First-principles data

tetragonal MgSnN2 (space group I-42d, no. 122), +1% uniaxial strain along [100] / GGA-PBEsol / volume 14 Å³ per atom
rhombohedral TlIO3 (space group R3m, no. 160) / r²SCAN / mean electronic relative permittivity 4.277 / long-wavelength refractive index (mean over directions) 2.068 / birefringence (extraordinary less ordinary index) -0.159; vs measured: TlIO3 (phase not stated): refractive index 1.87 (at 532 nm, along c, 298 K)
orthorhombic RuIn2 (space group Fddd, no. 70) / r²SCAN / bulk modulus 130 GPa
Nb2MoO8 (space group P1), +2.4% biaxial strain in the (001) plane / SevenNet-l3i5 (machine-learned potential) / energy relative to the unstrained cell 8.363 meV/atom / mean in-plane stress, positive in tension 3.513 GPa